Calculated properties

B3LYP-D4/C-PCM predicts that the first transition structure for aqueous F⁻ scission of the Si-Si bond of the silicon cluster model Si(SiH₃)(OH)₂-SiH₃ (2 further explicit waters, etchant at 1 mol/L, associative path; at this point: Si-F forms) has a Si–Si_LG distance (LG: leaving group) of 2.337 Å, an unsigned wavenumber of the imaginary mode of 48 1/cm, a length of the forming Si–F bond of 2.349 Å and an entering group–reaction centre–leaving group angle of 73 degrees. PBEsol on r²SCAN+rVV10 geometries gives anatase TiO2 with 1 Er for Ti and 1 F for O in 16 formula units (lowest arrangement found, stress-free, space group Pm, the ideal anatase cell's axes a ≤ b) (remark: this method missed its lab check) an aa component of the electronic dielectric tensor of 6.31, a high-frequency dielectric constant along b of 6.51 and a cc component of the high-frequency dielectric tensor ε∞ of 5.94. RPBE//rev-vdW-DF2 gives the SiH₂Cl₂* → SiHCl₂* + H* elementary reaction on Si-terminated IrSi ((011) facet, axes b < a < c) with an F precoverage of 5.1 per nm² (surface cell area 1.57 nm²) (remark: not checked against measurements; it may split as it lands) a ΔEr (each adsorbed species calculated separately) of -0.73 eV. binary-encounter-Bethe (BEB) theory on G0W0 levels//ωB97X-D3(BJ) gives gaseous SbOBr3 (name: tribromooxoantimony) (remark: not checked against measurements) a rate coefficient for ionization by electron impact (Maxwell–Boltzmann distribution, k_BT_e = 2 eV) of 4e-16 m³/s, a rate coefficient for ionization by electron impact (Maxwell–Boltzmann distribution, k_BT_e = 3 eV) of 3.7e-15 m³/s, a rate coefficient for ionization by electron impact (Maxwell–Boltzmann distribution, k_BT_e = 5 eV) of 2.5e-14 m³/s and a rate coefficient for ionization by electron impact (Maxwell–Boltzmann distribution, k_BT_e = 10 eV) of 1.3e-13 m³/s. r²SCAN+rVV10//rev-vdW-DF2 predicts that the reaction Ru(acac)3* → Ru(CH3C(O)CC(CH3)O)(acac)2* + H* on Al-terminated RuAl(100) precovered with 22.3 Ru per nm² (1.61 nm² cell, acac: acetylacetonate) (remark: the same calculation in rev-vdW-DF2 missed its lab check on clean surfaces' barriers; may include the slab's own magnetism; the search may have missed a lower arrangement of the layer) has a barrier height from the adsorbed reactant to the transition state of 1.25 eV and an ETS − E(gas-phase reactant) of -6.33 eV. PW6B95-D3(BJ)//ωB97X-D3(BJ) gives the gas-phase abstraction reaction of F atoms with GeH₄ to give GeH₃ and HF a molar reaction enthalpy ΔrH at T = 298 K of -203.6 kJ mol⁻¹. optB88-vdW//rev-vdW-DF2 predicts that CO* → C* + O* on I-precovered Mo(110) (6.2 I atoms/nm²) (surface cell area 1.12 nm²) (remark: the same calculation in rev-vdW-DF2 missed its lab check on clean surfaces' barriers; the barrier may be too high, as the path starts above the reactants' lowest state) has a barrier height from the adsorbed reactant to the transition state of 1.31 eV, a reverse barrier referenced to the products adsorbed separately of 2.56 eV and a change in apparent activation energy relative to the clean surface, both measured from the gas phase of 0.68 eV. rev-vdW-DF2 gives SiHCl3 adsorbed on Ru/Si-terminated CsCl-type RuSi(110) precovered with 16.5 Ru per nm² (surface cell area 0.97 nm²) (remark: this method missed its lab check on clean surfaces; the program warned about an electronic state; an adsorbed state may be short-lived; it may split as it lands) a binding energy to the surface (negative if bound) of -0.73 eV. LAK on r²SCAN geometries gives a Zn atom (neighbours O at 1.92, 1.96 and 1.97 Å; H at 1.73 Å; nearest metal Zn at 2.86 Å; 1.73 Å from the defect) at interstitial H (charge -1; as H on metal; nearest metals Zn at 1.7 Å, In at 1.9 Å, Zn at 2.9 Å, Zn at 3.3 Å and Zn at 3.4 Å) in amorphous In-Zn oxide (In:Zn = 1:1) (remark: such values missed their lab check; a learned potential made the glass; usually not the lowest form at this charge; includes a lasting rearrangement of the glass) a ⁶⁷Zn quadrupole coupling constant (C_Q) of 14.1 MHz and an electric field gradient asymmetry parameter of 0.84. optB88-vdW//rev-vdW-DF2 gives AlI₃* on Al–Ni-terminated NiAl(110) with 3.7 preadsorbed Cp groups per nm² (surface cell area 1.64 nm²) (remark: the same calculation in rev-vdW-DF2 missed its lab check on clean surfaces; an adsorbed state may be short-lived; it may split as it lands) a binding energy to the surface (negative if bound) of -1.70 eV. LDA predicts that flat-held layered hexagonal Zn₀.₆₇Mg₀.₃₃O containing Se substituents on 8.33% of anion sites (cell and ions relaxed to zero stress, single Zn₃₂Mg₁₆O₄₄Se₄ SQS cell) (remark: not checked against measurements) has a lattice constant a of 3.476 Å and a lattice constant c of 4.449 Å. PBEsol on HSE06 geometries predicts that a F_O-Ca_Zr pair in baddeleyite (ZrO₂) (charge 0, spin 1/2, on the O site with 3 Zr at a mean 2.09 Å, about C1 symmetry, nucleus: Zr with 7 O at 2.05 to 2.27 Å, 3.24 Å from the atom with the most spin) (remark: this charge is never the stable one; the isotropic part is numerically unsure by about 3 MHz; the isotropic part lacks core polarization) has a ⁹¹Zr isotropic hyperfine coupling constant of 3.64 MHz. HSE06 ΔSCF on r²SCAN geometries predicts that a Ga atom (with a share of the trapped electrons; neighbours O at 1.87, 1.91 and 1.92 Å; nearest metal Zn at 2.49 Å; 1.89 Å from the defect) at an O vacancy holding one H (charge -1; as H on metal; the missing O was bonded to 1 Ga and 2 Zn; nearest metals Zn at 1.2 Å, Zn at 1.8 Å, Ga at 1.9 Å, Zn at 3.3 Å and Ga at 3.8 Å) in low-density amorphous InGaZnO₄ (5.53 g/cm³) (remark: not checked against measurements; a learned potential made the glass; it may ionize in a larger cell; metals trap two of the electrons, and in HSE06 such forms are almost never as stable as charge +1; without the cell's charged background, about 0.2 eV higher per unit of positive charge) has a Ga 2p binding energy relative to the average for gallium in the defect-free film of -1.29 eV. HSE06 at r²SCAN's lattice gives a Hᵢ-Ti_Hf pair in HfO₂ [Pca2₁] (charge 0, C1 symmetry, local vibrational mode: the 2nd highest of 3, a bend or wag of H across its bond to O) a harmonic frequency ω of 922 1/cm. detailed balance with unit sticking on rev-vdW-DF2 predicts that Al(N(CH3)2)2I adsorbed on Al/Cu-terminated η2-CuAl(001) (axes b < c < a) (remark: this method missed its lab check on binding energies) has a log10 of the rate constant for desorption in s⁻¹ at 200 °C of -13.4, a log10 of the rate constant for desorption in s⁻¹ at 300 °C of -7.6 and a log10 of the rate constant for desorption in s⁻¹ at 400 °C of -3.5. r²SCAN+rVV10 gives one N2 molecule in amorphous Al3O3N (at one cell's bottleneck, in a ring of 5 Al, 2 N and 3 O atoms, centred 2.01 Å from the nearest atom of the undisturbed glass, closest contact N to O 2.15 Å) (remark: not checked against measurements; a learned potential made the glass; bonds of the glass change; for the intact gas, which may also react with the glass; the gas is partly an ion, which semilocal DFT favours; a lower path may be missing) an energy barrier for permeation from the gas phase to the highest saddle point on the most favourable path through the glass of 5.41 eV, an activation energy for diffusion, from the most stable site to the top of the easiest path through the glass of 3.35 eV and a ZPE correction to the activation energy of permeation of 0.08 eV. rev-vdW-DF2 predicts that Si₂H₆ on Si-terminated NiSi₂(111) with 15.6 Ni atoms per nm² preadsorbed (surface cell area 1.15 nm²) (remark: this method missed its lab check on clean surfaces; the surface itself rearranges; an adsorbate has partly split; it binds differently on the clean surface) has an E_ads − E_ads(clean surface), positive if weaker of -2.35 eV. r²SCAN on PBEsol geometries gives amorphous Ru30W45N25 (melt-quenched) (remark: a learned potential made the glass) a DOS(EF) of 0.55 states/(eV atom). r²SCAN gives a Zn atom (bonded to 4 O; 3.94 Å from the defect) at interstitial H (charge -1; as H on metal; nearest metals Zn at 1.6 Å, Zn at 2.0 Å, Zn at 3.2 Å, Ga at 3.2 Å and Zn at 3.5 Å) in amorphous Ga-Zn-O with Ga:Zn = 1:1 (remark: not checked against measurements; a learned potential made the glass; usually not the lowest form at this charge; without the cell's charged background, about 0.2 eV higher per unit of positive charge; with the core hole its sign may differ) a Zn 1s XPS binding energy shift (initial-state approximation) referenced to the mean of all Zn sites in the defect-free film of -0.20 eV and an initial-state zinc 1s core-electron binding energy minus that of the same atom without the defect of -0.23 eV. RPBE on r²SCAN+rVV10 geometries gives the IrO₂/o-Hf₀.₅Zr₀.₅O₂/IrO₂ stack in short circuit ((001)-oriented Pca2_1 film, O-terminated (100) electrodes) (8 cation planes thick, ordered alloy, rutile IrO2 strained to fit the film, abrupt single-domain model, polarization counted from cubic fluorite, with 1/2 O removed and 1/2 F added for each outermost cation at its top interface, polarized toward the top interface) (remark: not checked against measurements; an electrode reconstructed; the film became distorted at an interface; the reference film became distorted at an interface; includes any change in the interface's reconstruction) an energy change from the stoichiometric interface (relative to O2 and F2 at 0 K, uncorrected) of -0.84 eV per O replaced. ωB97X-V gives the reactant complex of the gas-phase ligand exchange WH3(O)F + AlH3 → WH4(O) + AlH2F (singlet) a r(Al–F) for the bond made in the reaction of 3.93 Å and a MBO of the Al–F bond that forms in the reaction of 0.00. RPBE//r²SCAN+rVV10 predicts that the etch step *ReBr3 + *Br → ReBr4(g) (the Re is an adatom, and takes Br from the terrace) on Br-covered Re(0001) (3.8 Br atoms per nm² on the terrace) (1.05 nm² surface cell) (remark: not checked against measurements; other bonds change too; the open-shell product is less sure) has a reaction energy to the separated products of 3.36 eV and a desorption energy of the product molecule of 3.09 eV. collision-limit rate theory on ωB97M-V//ωB97X-D3(BJ) gives the exchange reaction NbH₃F₂(g) + BH₃(g) → NbH₄F(g) + BH₂F(g) (remark: not checked against measurements; no saddle was found, and the real rate may be far lower; one step's saddle wasn't found in DFT; the pair may be trapped as a complex) an upper bound on log10 k_HPL at 100 °C (k in cm³/molecule/s) of -19.2, an upper bound on log10 k_HPL at 200 °C (k in cm³/molecule/s) of -16.8, an upper bound on log10 k_HPL at 300 °C (k in cm³/molecule/s) of -15.2 and an upper bound on log10 k_HPL at 400 °C (k in cm³/molecule/s) of -14.1. rev-vdW-DF2 on r²SCAN+rVV10 geometries predicts that the reaction Hf-O + H2 → Hf-H + H-O of one molecule with one Hf-O bond in amorphous-phase HfAl₂O₅ (2.07 Å bond (low-product choice), Hf attacked with 7 O neighbours, leaving O with 2 Al and 1 Hf neighbours at 103° and 104° to the bond) (remark: barely checked against measurements; a learned potential made the glass; probably about 0.2 eV too low, to judge by coupled cluster on molecules; the search is unsure in glasses with a metal; the attacked bond doesn't fully break; a higher saddle may lie on the way) has a ΔE‡ (relative to the separated gas molecule and glass) of 1.66 eV and an activation barrier ΔE‡ referenced to the molecule's most stable precursor state at the bond of 0.98 eV. transition-state theory on HSE06-D3(BJ)//r²SCAN+rVV10 gives the etch step *Ga + *OH + HF(g) → *Ga-F + H2O(g) (HF turning OH into H2O; once the site has reacted with 1 HF) on bare (010) surface of β-Ga₂O₃ (1.37 nm² surface cell) (remark: not checked against measurements; the products lie above the transition state; the surface is metastable, as it has a lower form) a log10 of the rate of passage through the TS in s⁻¹ per free site from the gas-phase reactant at 1 Torr and 250 °C of 4.4 and a log10 of the rate of passage through the TS in s⁻¹ per free site from the gas-phase reactant at 1 Torr and 600 °C of 3.7. HSE predicts that interstitial H near the interface of Al2O3 on Si(001) (0.0 Å into the amorphous Al2O3 from interface 2, the lower (001) face of Si against Al2O3, bonded to 1 Si at charge +1, bonded to 1 Si at charge -1) (remark: one site in one model; its rebonding leaves an atom further out short of a bond; this method missed its lab check) has an effective Hubbard correlation energy U of the defect at charge 0 of -1.52 eV. r²SCAN predicts that a Zn atom (bonded to 4 O; 3.72 Å from the defect) at an O vacancy (charge 0; the missing O was bonded to 1 Ga and 2 Zn; nearest metals Ga at 1.5 Å, Zn at 1.6 Å, Zn at 2.5 Å, Ga at 3.2 Å and Ga at 3.5 Å) in amorphous Ga-Zn oxide (Ga:Zn = 5:1) (remark: such values missed their lab check; a learned potential made the glass) has a ⁶⁷Zn quadrupole coupling constant (C_Q) of -20.2 MHz and an electric field gradient asymmetry parameter of 0.83. transition-state theory on r²SCAN+rVV10 gives the reaction O-GeCl3* + H2O → O-GeCl2(OH)* + HCl (co-reactant's ligand exchange; following O-H* + GeCl4 → O-GeCl3* + HCl; the grafted Ge is bonded to one O of the surface) on (101) face of α-cristobalite (SiO₂) bearing 4.9 single silanols (≡Si–OH) per square nanometre (1.63 nm² supercell) (remark: this method missed its lab check on barriers) a lg(r/s⁻¹) per vacant site for reaction from the gas phase at 100 °C and 1 Torr of 0.7, a lg(r/s⁻¹) per vacant site for reaction from the gas phase at 200 °C and 1 Torr of 0.6, a lg(r/s⁻¹) per vacant site for reaction from the gas phase at 300 °C and 1 Torr of 0.5, a lg(r/s⁻¹) per vacant site for reaction from the gas phase at 400 °C and 1 Torr of 0.4, a base-10 logarithm of the forward reaction rate constant (s⁻¹) from the adsorbed complex at 100 °C of 2.4 and a base-10 logarithm of the forward reaction rate constant (s⁻¹) from the adsorbed complex at 200 °C of 4.1. DD-PBE0 on HSE06 geometries predicts that Hg_Ti in rutile TiO₂ (charge -1, spin 1/2, about Ci symmetry, nucleus: Ti with 6 O at 1.83 to 2.00 Å, 3.0 Å from the atom with the most spin, mean of 2 alike) (remark: this charge is never the stable one) has an A_iso(⁴⁷Ti) of 0.90 MHz, an A_dip(⁴⁷Ti) (A∥ = A_iso + 2A_dip) of -0.12 MHz, a CQ(⁴⁷Ti) of 29.2 MHz and an integrated spin magnetization in the atom's Voronoi volume of -0.009 electrons. rev-vdW-DF2 gives an ordered monolayer of the amine C8H19N (R-NH2 → RNH2*, R = octyl) on adsorbate-free Rh(111) surface (1-molecule cell, 4.02 molecules/nm²) (remark: this kind of calculation missed its lab check) a film thickness from the topmost atom of the uncoated substrate to the topmost atom of the monolayer, ignoring hydrogen of 9.0 Å. HISS gives Cu on La's site in hexagonal La2O3 [P-3m1] (net spin 1 μB at charge -1 and 0 μB at charge -2) (remark: it has rearranged away from the named sites) a total mass-weighted distortion ΔQ (-1/-2) of 7.52 amu^½ Å and a largest single-atom relaxation between charge states -1 and -2 of 1.12 Å. r²SCAN on r²SCAN+rVV10 geometries predicts that the reaction Si-Si + HCl → Si-Cl + H-Si of one molecule with one Si-Si bond in silicon-rich hydrogenated amorphous silicon nitride (SiN:H) with 13% H (modelled as Si52N56H16) (lowest found in a search over such bonds) (remark: barely checked against measurements; the glass is a bond-switching model; probably about 0.2 eV too low, to judge by coupled cluster on molecules; the molecule may have easier ways to react; the attacked bond doesn't fully break; a higher saddle may lie on the way) has a ΔE‡ (relative to the separated gas molecule and glass) of 1.12 eV.